Calculated properties

gas-phase reaction LaCp3(NH3) → LaCp3 + NH3
functional: a collision-limit estimate on ωB97M-V//PBE0-D3(BJ)
remark: not checked against measurements
log10 k_∞ (s⁻¹), upper bound, 200 °C: 8.3
log10 k_∞ (s⁻¹), upper bound, 300 °C: 9.7
log10 k_∞ (s⁻¹), upper bound, 400 °C: 10.7

gas-phase reaction GaMe2(NHEt) → GaMe2 + NHEt
functional: a collision-limit estimate on r2SCAN-D4//PBE0-D3(BJ)
remark: not checked against measurements
log10 k_∞ (s⁻¹), upper bound, 200 °C: -18.2
log10 k_∞ (s⁻¹), upper bound, 300 °C: -11.7
log10 k_∞ (s⁻¹), upper bound, 400 °C: -7.1